Crystal; Symmetry; Case; Method; Calculated band gap [eV]
UCoB4; Pbam; ISPIN = 1; r²SCAN; 0.0
BaSr3Sb2O; I4mm; -; HSE; 1.4
ilmenite-type ZnSiO3; -; -; GW (G0W0@r2SCAN); 6.9
Th(BH4)4; I-42m; -; r2SCAN+rVV10; 4.2